Computed values

crystal  symmetry  system  method  remark  result
Ni2Al3  P-3m1  dissolved La, rich limits set by the pure elements or spontaneous vacancies, ignoring other compounds  PBEsol on r²SCAN geometries  the same calculation in r2SCAN missed its lab check; this route is in doubt  equilibrium activation energy of diffusion by Ni vacancies, from its most stable site (Ni-rich) 5.56 eV; equilibrium activation energy of diffusion by Al vacancies, from its most stable site (Ni-rich) 1.84 eV; equilibrium activation energy of diffusion by Ni vacancies, from its most stable site (Al-rich) 2.45 eV; equilibrium activation energy of diffusion by Al vacancies, from its most stable site (Al-rich) 3.91 eV
trinickel silicide  Pm-3m  dissolved Mo, chemical potentials bounded by the elemental phases or spontaneous vacancy formation, competing compounds not considered  DFT (r2SCAN)  this method missed its lab check; this route is in doubt  equilibrium activation energy of diffusion by Ni vacancies, from its most stable site (Ni-rich) 3.80 eV; equilibrium activation energy of diffusion by Ni vacancies, from its most stable site (Si-rich) 1.80 eV